{"formula": "an adlayer of CH on Pt(111)", "case": "1.29 nm² cell", "xc": "rev-vdW-DF2", "remark": "the surface itself rearranges", "mean formation energy per adsorbate (9.3 per nm², against CH4(g) and H2(g)) [eV]": 1.21, "mean formation energy per adsorbate (11.7 per nm², against CH4(g) and H2(g)) [eV]": 1.36, "mean formation energy per adsorbate (12.4 per nm², against CH4(g) and H2(g)) [eV]": 1.41}
{"formula": "elementary step N₂* → 2N* on Mo(110) with a Si precoverage of 16.9 × 10¹⁴ atoms/cm²", "case": "supercell area of 1.12 nm²", "xc": "r2SCAN+rVV10//rev-vdW-DF2", "remark": "not checked against measurements", "reaction energy (each species adsorbed separately) [eV]": -1.76}
{"formula": "an extra Mo atom in amorphous Al2O3", "case": "charge +4, Fermi level at mid-gap, mean over cells' lowest sites", "xc": "r²SCAN", "remark": "not checked against measurements; a learned potential made the glass", "solution energy (against bulk Mo) [eV]": 3.40, "solution energy (against a free Mo atom) [eV]": -2.21}
{"formula": "α-Al₂O₃", "case": "Cl on the O site complexed with N on the O site (ClO–NO), charge 0, C1 symmetry, atom: the defect's N, with 4 Al as neighbours", "xc": "r²SCAN", "on-site force constant (stiffest axis, with all other atoms held) [eV/Å²]": 36.9, "on-site force constant (middle axis, with all other atoms held) [eV/Å²]": 28.4, "on-site force constant (softest axis, with all other atoms held) [eV/Å²]": 16.7}
{"formula": "gaseous BMe2(CH2tBu)", "case": "name: dimethyl(neopentyl)borane", "xc": "ωB97X-D3(BJ)", "Hirshfeld charge on the B atom [e]": 0.19, "Hirshfeld charge on each methyl ligand [e]": -0.07, "Hirshfeld charge on the neopentyl ligand [e]": -0.05}
{"formula": "(Y_Hf, V_O) defect pair at the 180° domain wall parallel to (010) in the polar orthorhombic Pca2₁ phase of HfO₂", "case": "with the tetragonal pattern reversed and the polar layers in register, which is locally Pbca, charge +1, defect at (0, 0, 0) and (0.25, -0.25, -0.25) of the non-polar parent's cell, 3-fold O site, one defect per 53 Å² of wall, wall moving with oxygen staying in its cation tetrahedron", "xc": "LDA on r2SCAN+rVV10 geometries", "remark": "not checked against measurements; uncorrected for its images' field, which can attract the wall", "barrier for the wall to step through the defect (easier direction) [eV]": 0.428, "barrier for the wall to step through the defect (harder direction) [eV]": 0.677, "highest overall climb for the wall to pass the defect (easier direction) [eV]": 2.088, "highest overall climb for the wall to pass the defect (harder direction) [eV]": 2.184}
{"formula": "wurtzite AlN alloyed with In at 33.3% of the cation sites", "case": "zero stress, one Al₃₂In₁₆N₄₈ special quasirandom structure (SQS)", "xc": "r2SCAN+rVV10", "density [g/cm³]": 4.907, "effective polar phonon frequency (perpendicular to c) [cm-1]": 586, "effective polar phonon frequency (along c) [cm-1]": 548}
{"formula": "amorphous Si₂₈B₆P₄O₇₅ (BPSG, 3 B : 2 P : 14 Si)", "case": "reaction B-O + HCl → B-Cl + H-O of one molecule with one B-O bond, at a representative 1.36 Å B–O bond, attacked B coordinated by 3 O, leaving O by 1 B and 1 Si, B–O–Si angle 137°", "xc": "r2SCAN+rVV10", "remark": "the glass is a bond-switching model; the attacked bond doesn't fully break", "zero-point correction to the transition-state energy (relative to the free gas and the empty glass) [eV]": 0.01, "zero-point correction to the reaction energy (from the free gas and the empty glass) [eV]": 0.13}
{"formula": "wurtzite AlN", "sg": "P6₃mc", "case": "Ni on the Al site (NiAl), minimum-energy configuration at every charge state", "xc": "DD-r2SCAN", "remark": "not checked against measurements", "relaxation volume (charge 0) [Å³]": 1.3, "slope of the formation energy with tensile biaxial strain in the (001) plane (charge 0) [meV/%]": -23, "slope of the formation energy with tensile strain under uniaxial stress along [100] (charge 0) [meV/%]": -8}
{"formula": "Y/W co-doped tetragonal Hf₀.₅Zr₀.₅O₂ (P42/nmc) with 12.5% Y and 6.25% W on the cation sites", "case": "zero stress, one Hf₁₃Zr₁₃Y₄W₂O₆₄ special quasirandom structure (SQS)", "xc": "r²SCAN", "remark": "not checked against measurements; the tetragonal cell is distorted, and is tetragonal only on average", "calculated band gap (counting any defect levels) [eV]": 3.42}
{"formula": "wurtzite Al₀.₇₅Sc₀.₂₅N alloyed with In at 12.5% of the cation sites", "case": "zero stress, one Al₃₀Sc₁₂In₆N₄₈ special quasirandom structure (SQS)", "xc": "r2SCAN+rVV10", "effective coordination number of N": 3.7, "mean bond length of N [Å]": 1.954}
{"formula": "silicon-doped ZrO₂ in the polar Pca2_1 phase, Si on 6.25% of cation sites", "case": "epitaxially strained to the (001) plane of the polar phase at -3% biaxial strain, in its own lowest-energy orientation, single Zr₃₀Si₂O₆₄ SQS", "xc": "HSE06 on r2SCAN+rVV10 geometries", "remark": "not checked against measurements", "calculated band gap (counting any defect levels) [eV]": 5.34}
{"formula": "Si0.5Ge0.5(100)-(2×1), with one H on each dimer atom", "case": "C atom (in C9H24HfN3; bonded to 3 H and C; one of 3 alike) of the adsorbed product of the step Si-H* + Hf(NEtMe)4 → Si-Hf(NEtMe)3* + HNEtMe, coverage 0.82 per nm²", "xc": "r2SCAN on r2SCAN+rVV10 geometries", "remark": "one random arrangement of the alloy; the product may have lower forms", "Bader charge of C (ground state) [e]": 0.00, "Bader charge of C (with the core hole, counting its charge) [e]": -1.09, "adsorbate's gain of Bader electrons with the core hole (which overstates the charge transfer)": 0.13, "range of the initial-state C 1s shifts over the like atoms (highest less lowest) [eV]": 0.13}
{"formula": "titanium-doped ZrO₂ in the polar Pca2_1 phase, Ti on 6.25% of cation sites", "case": "ε = -1% (biaxial), (111) film, Zr₃₀Ti₂O₆₄ SQS supercell, uniform P reversal, oxygen moving across the cation planes via a Pbcm structure", "xc": "HSE06 on r2SCAN+rVV10 geometries", "calculated band gap (at the transition state) [eV]": 4.80}
{"formula": "reaction Ti(CH3)2Cp2* → Ti(CH2)(CH3)Cp2* + H* on Si-terminated TiSi(210) (axes b < c < a)", "xc": "r2SCAN+rVV10//rev-vdW-DF2", "remark": "the same calculation in rev-vdW-DF2 missed its lab check; the barrier may be too low, as DFT didn't follow the whole path", "activation barrier from the adsorbed reactant [eV]": 1.11, "energy of the transition state relative to the gas-phase reactant [eV]": -0.02}
{"formula": "amorphous Si₃N₄, surface groups: 4.3 NH₂/nm² + 4.3 NH/nm²", "case": "reaction N-H* + HfCp2Me2 → N-Hf(C5H5)2Me* + CH4 (HfCp2Me2 = bis(cyclopentadienyl)dimethylhafnium), surface cell area 1.16 nm²", "xc": "r2SCAN+rVV10", "remark": "its edge-sharing tetrahedra may be unusually reactive; one patch of a glass that a learned potential made; the slab has a lower form", "length of the new Hf-N bond in the product [Å]": 2.07}
{"formula": "AlH₂(CH₂CHCH₂)* dissociation into AlH₂* and CH₂CHCH₂* on the Al/Ir-terminated IrAl(110) surface", "xc": "RPBE//rev-vdW-DF2", "remark": "this method puts whole depositions too far uphill; a bond is so stretched that an adsorbate may be little more than its pieces", "reaction energy (each species adsorbed separately) [eV]": -0.04}
{"formula": "amorphous InGaZnO4 (cooled at 270 K/ps)", "case": "O atom (bonded to 1 In, 1 Ga and 1 Zn; 3.19 Å from the defect) at interstitial H (charge -1; as a hydroxyl; nearest metals Zn at 2.5 Å, Ga at 2.6 Å, Zn at 2.6 Å, Ga at 2.8 Å and In at 2.8 Å)", "xc": "LAK on r2SCAN geometries", "remark": "such values missed their lab check; a learned potential made the glass; it may ionize in a larger cell; metals trap two of the electrons, and in HSE06 such forms are almost never as stable as charge +1", "quadrupole coupling C_Q of ¹⁷O [MHz]": 4.16}
{"formula": "4H-SiC", "case": "N on the C site complexed with a vacancy on the Si sublattice (NC–VSi), 4H polytype, charge -1, spin 1, on the hexagonal site of C and the quasi-cubic site of Si, about Cs symmetry, nucleus: C with 3 Si at 1.82 to 1.83 Å, 3.31 Å from the atom with the most spin", "xc": "DD-PBE0 on HSE06 geometries", "isotropic ¹³C hyperfine coupling a [MHz]": 62.3, "axial ¹³C hyperfine coupling b (A∥ = a + 2b) [MHz]": 20.5, "net spin on the atom (in its Voronoi cell) [electrons]": 0.470}
{"formula": "HfO₂ in space group Pca2₁ (No. 29)", "case": "(011) film, +3% biaxial strain, homogeneous switching with exchange of the polar and spacer layers", "xc": "r2SCAN+rVV10", "remark": "this method missed its lab check; real films switch at far lower fields", "intrinsic coercive field from the path's steepest slope (forward) [MV/cm]": 9.2, "intrinsic coercive field from the path's steepest slope (backward) [MV/cm]": 9.2}
{"formula": "Hf₀.₅Zr₀.₅O₂:Lu,Ta (12.5 and 12.5 cat%, respectively) in the monoclinic P21/c phase", "case": "zero stress, one Hf₁₂Zr₁₂Lu₄Ta₄O₆₄ special quasirandom structure (SQS)", "xc": "HSE06 on r2SCAN+rVV10 geometries", "remark": "not checked against measurements", "calculated band gap (counting any defect levels) [eV]": 4.99}
{"formula": "CHCHC adsorbed on Co/Si-terminated CoSi(100) precovered with 16.2 Si per nm²", "case": "1.17 nm² cell", "xc": "optB88-vdW//rev-vdW-DF2", "remark": "the same calculation in rev-vdW-DF2 missed its lab check on clean surfaces; the surface itself rearranges; the layer rearranges into a lower form than its reference; the layer is metastable", "formation energy (against CH4(g) and H2(g)) [eV]": 2.74, "change in adsorption energy from the clean surface (positive if weaker) [eV]": -1.03}
{"formula": "ZrO₂ (polar orthorhombic, No. 29) doped with Gd on 3.12% of cation sites and F on 1.56% of anion sites", "case": "stress-free, one Zr₃₁GdO₆₃F SQS, homogeneous ferroelectric reversal along the tetragonal-mediated path", "xc": "r²SCAN", "remark": "not checked against measurements", "switching barrier [meV per formula unit]": 39.6, "energy of the reversed state relative to the start, with the dopants left in place [meV per formula unit]": 2.7, "spontaneous polarization (half the charge switched along c) [μC/cm²]": 49.7}
{"formula": "gas-phase reaction MoO2HF → MoO2 + HF", "xc": "transition-state theory on ωB97M-V", "remark": "not checked against measurements; the saddle lies below the separated products; the program warned about an electronic state; the products need a change of spin", "log10 of the high-pressure rate constant in s⁻¹ (200 °C)": -17.5, "log10 of the high-pressure rate constant in s⁻¹ (300 °C)": -12.0, "log10 of the high-pressure rate constant in s⁻¹ (400 °C)": -8.2}